First-principles data

CaBe2O3 [Cmc21] / DFT-HSE06 / calculated band gap 6.51 eV
hexagonal NaKO [P-62m] / DFT-PBE / calculated band gap 1.73 eV